First-principles data

## HfI6Ru (P-31m)
rev-vdW-DF2 results
remark: doubtful
directionally averaged hole effective mass (harmonic mean): 6.604 mₑ

## α-quartz germania
MN12-SX results
remark: doubtful
directionally averaged hole effective mass (harmonic mean): 2.573 mₑ

## C7H4F2Se (P21/m)
r²SCAN+D3(BJ)-ATM results
remark: doubtful
directionally averaged hole effective mass (harmonic mean): 7.246 mₑ

## AgGaP2Se6 (P-31c), -1% biaxial strain parallel to (0001)
r²SCAN+D3(BJ) results
remark: doubtful
directionally averaged hole effective mass (harmonic mean): 0.918 mₑ

## Ag3Al2InSe6 (I-42d)
r²SCAN results
directionally averaged hole effective mass (harmonic mean): 0.415 mₑ
ΔE vs. I-4 order: 1.070 meV per atom

## Cd2La3O8Y (Amm2)
r²SCAN results
remark: doubtful
directionally averaged hole effective mass (harmonic mean): 0.714 mₑ

## C2H4N2Te2 (P21/c)
r²SCAN+D3(BJ) results
remark: doubtful
directionally averaged hole effective mass (harmonic mean): 1.049 mₑ

## ordered Ga0.4Al0.6As0.2Sb0.8 (Cm), [010] axis strained uniaxially by +2%
r²SCAN results
directionally averaged hole effective mass (harmonic mean): 0.151 mₑ
E(ε) − E(0): 2.984 meV per atom
uniaxial stress (+ tensile, − compressive): 1.716 GPa

## Ga4In2SeTe5 (Cm)
r²SCAN+D3(BJ) results
directionally averaged hole effective mass (harmonic mean): 0.359 mₑ

## AsISr2 (R-3m)
r²SCAN results
directionally averaged hole effective mass (harmonic mean): 0.727 mₑ
arithmetic mean of the Voigt and Reuss shear moduli: 18.47 GPa
E_VRH: 45.72 GPa
C11: 60.16 GPa
C12: 16.52 GPa

## demicheleite-(Br) (bismuth sulfide bromide)
DFT-LDA results
remark: doubtful
directionally averaged hole effective mass (harmonic mean): 0.875 mₑ

## Al5AsIn2P6 (R3m)
GGA-PBEsol results
directionally averaged hole effective mass (harmonic mean): 0.317 mₑ
median ħω of optical transitions: 4.389 eV

## Ac2AlCrO6 (P4/mmm)
r²SCAN+rVV10 results
remark: not the ground state
directionally averaged hole effective mass (harmonic mean): 1.683 mₑ
largest local spin magnetic moment μ_spin: 2.477 μB

## hexagonal diamond silicon, +1.5% shear, axes [0001] and [1-100]
DFT-LDA results
remark: doubtful: the gap is so narrow that the bands may be inverted
directionally averaged hole effective mass (harmonic mean): 0.266 mₑ
observed: unstrained Si (phase not stated): hole mass 0.16 m_e (smallest effective mass)

## C12H8AuN5O3 (C2), +1.5% (001) biaxial strain, out-of-plane dimension fixed
r²SCAN+D4+SOC results
remark: doubtful
directionally averaged hole effective mass (harmonic mean): 2.324 mₑ

## GeS4Sc2 (Fd-3m)
r²SCAN results
directionally averaged hole effective mass (harmonic mean): 0.444 mₑ
arithmetic mean of the Voigt and Reuss shear moduli: 9.16 GPa
E_VRH: 26.20 GPa
C11: 80.38 GPa
C12: 54.07 GPa

## NOSb (I212121), -4.5% axial strain along [001] at fixed cross-section
r²SCAN results
directionally averaged hole effective mass (harmonic mean): 2.638 mₑ
E(ε) − E(0): 3.562 meV per atom
uniaxial stress (+ tensile, − compressive): -1.260 GPa

## tellurium tetraiodide (I41/amd), [001] axis strained uniaxially by +2.25%
rev-vdW-DF2 results
directionally averaged hole effective mass (harmonic mean): 1.401 mₑ
E(ε) − E(0): 0.983 meV per atom
uniaxial stress (+ tensile, − compressive): 0.352 GPa

## CdPb3SeTe3 (Cm), +3% (001) biaxial strain, out-of-plane dimension fixed
GGA-PBEsol results
directionally averaged hole effective mass (harmonic mean): 0.222 mₑ
E(ε) − E(0): 18.45 meV per atom
mean in-plane normal stress in the tension-positive convention: 3.020 GPa

## trigonal selenium, [11-20] axis strained uniaxially by +1.5%
rev-vdW-DF2 results
directionally averaged hole effective mass (harmonic mean): 0.264 mₑ
E(ε) − E(0): 0.270 meV per atom
uniaxial stress (+ tensile, − compressive): 0.280 GPa
observed: unstrained Se (trigonal, P3121): hole mass 1.4 m_e (density-of-states)

## HgPb4S5 (I4/mmm)
r²SCAN results
remark: doubtful: the gap is so narrow that the bands may be inverted
directionally averaged hole effective mass (harmonic mean): 0.260 mₑ

## alpha-PbO (P4/nmm), +1% uniaxial strain along [100]
rVV10 results
remark: doubtful
directionally averaged hole effective mass (harmonic mean): 2.361 mₑ

## AlAs6Ga4In (Pmm2)
vdW-DF results
directionally averaged hole effective mass (harmonic mean): 0.106 mₑ

## C22H14N2 (P21/c), pressurized to 2 GPa
r²SCAN+rVV10 results
directionally averaged hole effective mass (harmonic mean): 1.947 mₑ

## BaO6Sc2Sr2 (I4/mmm)
r²SCAN+D3(BJ)-ATM results
directionally averaged hole effective mass (harmonic mean): 1.361 mₑ

## C11H17NO3 (P1), [001] axis strained uniaxially by +0.75%
rVV10 results
remark: doubtful
directionally averaged hole effective mass (harmonic mean): 4.442 mₑ

## C4H5BrN2O (P-1), pressurized to 1 GPa
optB88-vdW results
directionally averaged hole effective mass (harmonic mean): 2.861 mₑ

## ScPS4 (P-1), -2.25% biaxial strain in the (001) plane, other dimensions held
r²SCAN+D3(BJ) results
directionally averaged hole effective mass (harmonic mean): 1.175 mₑ
E(ε) − E(0): 7.357 meV per atom
mean in-plane normal stress in the tension-positive convention: -2.407 GPa

## BiBr6CdRb (P312)
GGA-PBEsol results
remark: doubtful: two programs disagree under PBEsol
directionally averaged hole effective mass (harmonic mean): 5.856 mₑ

## AgBaLuS3 (Cmcm), +0.5% biaxial strain parallel to (001)
GGA-PBEsol results
directionally averaged hole effective mass (harmonic mean): 0.515 mₑ

## Ga2SSe2 (Cc)
r²SCAN results
directionally averaged hole effective mass (harmonic mean): 0.607 mₑ
arithmetic mean of the Voigt and Reuss shear moduli: 23.83 GPa
E_VRH: 58.15 GPa
isotropic Poisson ratio (VRH): 0.220
longitudinal sound velocity vl (polycrystalline): 3.843 km/s

## high quartz (silicon dioxide), [0001] axis strained uniaxially by +1.6%
GLLB-SC results
remark: doubtful
directionally averaged hole effective mass (harmonic mean): 2.952 mₑ